Calculated properties

ordered Sr0.5Ca0.5Al2O4 (space group Imm2) by DFT (r2SCAN) → electronic permittivity by r2SCAN 2.84